DD-PBE0 on HSE06 geometries predicts that a platinum-on-zinc substitution in wurtzite ZnO (P63mc, no. 186) (charge +1, spin 1/2, about Cs symmetry, nucleus: Zn with 4 O at 1.96 to 1.97 Å, 3.51 Å from the atom with the most spin, mean of 2 alike) has a quadrupole coupling eQVzz/h of ⁶⁷Zn of 3.51 MHz and a net spin on the atom (in its Voronoi cell) of 0.005 electrons.
PBEsol on HSE06 geometries predicts that a zinc-on-gallium antisite defect in InGaZnO4 (P2/m, no. 10) (Ga and Zn ordered in rows, charge +1, spin 1, about Cs symmetry, nucleus: Zn with 4 O at 1.94 to 1.99 Å, 2.47 Å from the atom with the most spin, mean of 2 alike) (remark: the sign means little, as η is near 1) has a quadrupole coupling eQVzz/h of ⁶⁷Zn of 7.20 MHz.